{"compound": "rhombohedral CsPt3Pb4", "space_group": "#166", "method": "DFT (r2SCAN)", "magnetization M [Bohr magnetons per atom]": 0.00}
{"compound": "rhombohedral ScBr3", "space_group": "#148", "method": "r2SCAN+D4", "magnetization M [Bohr magnetons per atom]": 0.00}
{"compound": "trigonal Sc2Mg6SnC", "space_group": "#156", "method": "DFT (r2SCAN)", "magnetization M [Bohr magnetons per atom]": 0.05}
{"compound": "orthorhombic RuSbAs", "space_group": "#31", "method": "DFT (r2SCAN)", "magnetization M [Bohr magnetons per atom]": 0.00}
{"compound": "PrPd2Si2", "space_group": "I4/mmm", "method": "DFT (r2SCAN)", "remark": "4f moments left out", "magnetization M [Bohr magnetons per atom]": 0.00}
{"compound": "orthorhombic SiOS", "space_group": "#24", "method": "DFT (r2SCAN)", "magnetization M [Bohr magnetons per atom]": 0.00}
{"compound": "Tl3PS4", "space_group": "I-43m", "method": "hybrid DFT (HSE06)", "magnetization M [Bohr magnetons per atom]": 0.00}
{"compound": "orthorhombic HgF2", "space_group": "#62", "method": "DFT (r2SCAN)", "magnetization M [Bohr magnetons per atom]": 0.00}
{"compound": "monoclinic CuZr3Te6", "space_group": "#11", "method": "DFT (r2SCAN)", "magnetization M [Bohr magnetons per atom]": 0.00}
{"compound": "trigonal BaBi4Te4", "space_group": "#164", "method": "r2SCAN+rVV10", "magnetization M [Bohr magnetons per atom]": 0.00}
{"compound": "trigonal CuCdTeI", "space_group": "#156", "method": "hybrid DFT (HSE06)", "magnetization M [Bohr magnetons per atom]": 0.00}
{"compound": "Nb6AlTe", "space_group": "F4132", "method": "DFT (r2SCAN)", "magnetization M [Bohr magnetons per atom]": 0.00}
{"compound": "rhombohedral K2Sn2O3", "space_group": "#155", "method": "DFT (r2SCAN)", "magnetization M [Bohr magnetons per atom]": 0.00}
{"compound": "orthorhombic HoZn2", "space_group": "#74", "method": "DFT (r2SCAN)", "remark": "4f moments left out", "magnetization M [Bohr magnetons per atom]": 0.00}
{"compound": "orthorhombic Na2SrPb", "space_group": "#62", "method": "DFT (r2SCAN)", "magnetization M [Bohr magnetons per atom]": 0.00}
{"compound": "tetragonal CaZrF6", "space_group": "#84", "method": "DFT (PBEsol)", "magnetization M [Bohr magnetons per atom]": 0.00}
{"compound": "rhombohedral SmHfN2", "space_group": "#166", "method": "DFT (r2SCAN)", "remark": "4f moments left out", "magnetization M [Bohr magnetons per atom]": 0.00}
{"compound": "Li3(OH)2I", "space_group": "Pmmn", "method": "r2SCAN+D4", "magnetization M [Bohr magnetons per atom]": 0.00}
{"compound": "hexagonal KAlGe", "space_group": "#187", "method": "DFT (r2SCAN)", "magnetization M [Bohr magnetons per atom]": 0.00}
{"compound": "Li4Zn5Si3", "space_group": "Amm2", "method": "r2SCAN+rVV10", "magnetization M [Bohr magnetons per atom]": 0.00}
{"compound": "PbLaAlTiO6", "space_group": "R3", "method": "DFT (r2SCAN)", "magnetization M [Bohr magnetons per atom]": 0.00}
{"compound": "Ba2Cd3P", "space_group": "R32", "method": "DFT (r2SCAN)", "magnetization M [Bohr magnetons per atom]": 0.00}
{"compound": "monoclinic KNa2CuO2", "space_group": "#12", "method": "r2SCAN+rVV10", "magnetization M [Bohr magnetons per atom]": 0.00}
{"compound": "rhombohedral Pt3CuB", "space_group": "#161", "method": "DFT (r2SCAN)", "magnetization M [Bohr magnetons per atom]": 0.00}
{"compound": "orthorhombic CsGaOBr2", "space_group": "#62", "method": "DFT (r2SCAN)", "magnetization M [Bohr magnetons per atom]": 0.00}
{"compound": "LiZr2N3", "space_group": "C2/m", "method": "DFT (r2SCAN)", "magnetization M [Bohr magnetons per atom]": 0.00}
{"compound": "monoclinic Cs2YCuBr6", "space_group": "#8", "method": "DFT (r2SCAN)", "magnetization M [Bohr magnetons per atom]": 0.00}
{"compound": "orthorhombic ZrB2O4F2", "space_group": "#38", "method": "hybrid DFT (HSE06)", "magnetization M [Bohr magnetons per atom]": 0.00}
{"compound": "Cu2O2S", "space_group": "I-4", "method": "r2SCAN+D4", "magnetization M [Bohr magnetons per atom]": 0.00}
{"compound": "Li15Cu8Sn6", "space_group": "R-3m", "method": "DFT (r2SCAN)", "magnetization M [Bohr magnetons per atom]": 0.00}
{"compound": "hexagonal MoAu2", "space_group": "#191", "method": "DFT (r2SCAN)", "magnetization M [Bohr magnetons per atom]": 0.00}
{"compound": "GeS2", "space_group": "Pnma", "method": "DFT (r2SCAN)", "magnetization M [Bohr magnetons per atom]": 0.00}